Calculated properties

Formula	Case	Method	Remark	Transition level above valence band of 4H-SiC (+2/0) [eV]
interstitial carbon near the interfaces of SiO2 with the two polar faces of 4H-SiC (model 3)	a-SiO2 on 4H-SiC(0001), Si face, interface 1, 4.8 Å into the SiO2, neighbours 1 O, 1 Si at q = +2, 1 O, 2 Si at q = -2	HISS	one site in one model; includes a wider rearrangement of the stack; the defect moves or rebonds away from this site; its depth differs with its charge; the same calculation in HSE06 missed its lab check	0.68